Calculated properties

| Compound | Symmetry | Theory | Result |
|---|---|---|---|
| C₁₀H₁₆Cl₂N₄ | C2/c | r2SCAN+rVV10 shifted to the HSE06 gap | refractive index at long wavelengths 1.68; electronic permittivity 2.82; refractive index at 589 nm 1.70; birefringence at long wavelengths 0.121; birefringence at 589 nm 0.127; Abbe number 40 |
| LaAg₁₀Al₂ | Fmmm | r²SCAN | states at the Fermi level 0.41 per eV per atom |
| rutile chromium(IV) oxide | P4₂/mnm | r2SCAN+U | resistivity times mean free path along worst axis 48.2 ×10⁻¹⁶ Ω m²; spin polarisation of current 100 % |
| CaYIrGe₂ | C2/m | r²SCAN | nearest neighbours (Ir–Ge) 2.46 Å; nearest neighbours (Y–Ge) 2.99 Å; nearest neighbours (Ca–Ge) 3.06 Å |
| MgNiIn₄ | I4/mcm | r²SCAN | volume 21.2 Å³ per atom |
| CaLa₂Y₃Te₆ | C2/m | r2SCAN+rVV10 | quadrupole coupling size (La) 2.87 MHz; highest NQR line (La) 0.615 MHz |
| La₂MgNi₃Sb₄ | P4̄m2 | r²SCAN | density 7.42 g/cm³ |
| orthorhombic RbH₂AsO₄ | - | r²SCAN | formation energy -1.47 eV per atom |